DFT results

1. a single S adatom on Nb(110): transition-state theory on r2SCAN+rVV10 (remark: this method missed its lab check on barriers) hopping rate per path in the easiest direction at 25 °C 94 s⁻¹, hopping rate per path in the easiest direction at 100 °C 12000 s⁻¹, hopping rate per path in the easiest direction at 250 °C 3.1e+06 s⁻¹, hopping rate per path in the easiest direction at 400 °C 6.7e+07 s⁻¹
2. cubic rhodium metal (space group Fm-3m, cubic), solute element Ru at the (111)-oriented free surface, (332) vicinal, no reconstruction, step B (close-packed, triangular microfacet), 12.3 Å terraces, Ru_ad on the terrace (fcc hollow), 1 Ru/8.0 Å of step: GGA-PBEsol μ(Ru) 0.6 μ_B